Calculated properties

r²SCAN+U run on Fe2BP3O12 in P63/m, at 300 K finished: lattice thermal conductivity = 5.9 W/m-K, lattice thermal conductivity without isotope scattering = 5.9 W/m-K, lattice thermal conductivity κL for 100 nm grains = 3.4 W/m-K, phonon thermal diffusivity Dph = 2.6 mm²/s, heat capacity at constant volume (Cv) = 2.22 MJ/(m³ K), Cv-weighted anharmonic phonon linewidth as % of frequency = 2.1
DFT-r2SCAN run on BiO7Sn2Y in Imma, No. 74 (remark: has imaginary modes; without LO-TO splitting) finished: maximum zone-center phonon frequency (no LO-TO splitting) = 737 cm^-1
r²SCAN+U and HSE06 run on BaMoO6Sb in P312, No. 149 finished: maximum longitudinal piezoelectric coefficient e33* = 0.04 C/m², longitudinal piezoelectric d constant maximised over direction = 0.1 pC/N, maximum shear piezoelectric coefficient d = 2.0 pC/N, absolute hydrostatic piezoelectric constant dh = 0.0 pC/N, largest longitudinal open-circuit electric field per unit uniaxial stress = 0.5 mV m/N, largest squared electromechanical coupling coefficient for thickness vibration = 0.0 %
DFT-r2SCAN run on BaMo2O11Se2 in Cmc21, No. 36 finished: Se rms displacement from equilibrium along a, ⟨u_a²⟩^(1/2), at 298 K = 0.083 Å, u_rms(Se) along b at 298 K = 0.102 Å, Se c-axis RMS displacement at 298 K = 0.102 Å, O rms displacement from equilibrium along a, ⟨u_a²⟩^(1/2), at 298 K = 0.117 Å, u_rms(O) along b at 298 K = 0.140 Å, O c-axis RMS displacement at 298 K = 0.137 Å
DFT-r2SCAN run on C2InLiN4 in Pbcn, No. 60 finished: frequency of the highest polar LO mode = 2258 cm^-1
HSE06 with spin–orbit coupling run on CdGaSbSe in R3m, No. 160 finished: S (undoped, τ ∝ 1/DOS, 600 K) = -598 uV/K, S (undoped, τ ∝ 1/DOS, 900 K) = -414 uV/K
DFT-r2SCAN run on AsCa2PZn in Cmc21, No. 36 (remark: signs depend on the cell's orientation) finished: d15 coefficient = -0.4 pC/N, d24 coefficient = -13.4 pC/N, d31 coefficient = 0.1 pC/N, d32 coefficient = -11.2 pC/N, d33 coefficient = 13.7 pC/N
HSE06 with spin–orbit coupling run on As2BaCa in P-6m2, No. 187, electrons in the conduction band finished: thermopower S with 1e+18 carriers/cm³ at 600 K = -408 uV/K, thermopower S with 1e+19 carriers/cm³ at 600 K = -267 uV/K, thermopower S with 1e+20 carriers/cm³ at 600 K = -108 uV/K
HSE06 with spin–orbit coupling run on Ag2GeMgO4 in I-4, No. 82, hole carriers finished: peak τ-scaled power factor σS²/τ at 300 K = 24 ×10¹⁰ W/(m K² s), peak τ-scaled power factor σS²/τ at 600 K = 30 ×10¹⁰ W/(m K² s), peak τ-scaled power factor σS²/τ at 900 K = 28 ×10¹⁰ W/(m K² s)
HSE06 with spin–orbit coupling run on AgGaS4Zn2 in I-42m, No. 121, hole carriers finished: thermopower S with 1e+18 carriers/cm³ at 600 K = 722 uV/K, thermopower S with 1e+19 carriers/cm³ at 600 K = 524 uV/K, thermopower S with 1e+20 carriers/cm³ at 600 K = 329 uV/K, thermopower S with 1e+21 carriers/cm³ at 600 K = 153 uV/K
DFT-r2SCAN run on hexagonal tricobalt nitride finished: cobalt phonon band centre = 203 cm^-1, nitrogen phonon band centre = 529 cm^-1
DFT-r2SCAN run on AsO24P6Ta3 in R3, No. 146 (remark: signs depend on the cell's orientation) finished: electro-optic tensor element r33 = -6.90 pm/V, electro-optic tensor element r13 = -3.96 pm/V, electro-optic tensor element r51 = -3.50 pm/V, electro-optic tensor element r11 = -2.58 pm/V, electro-optic tensor element r41 = 2.08 pm/V, electro-optic tensor element r22 = -0.95 pm/V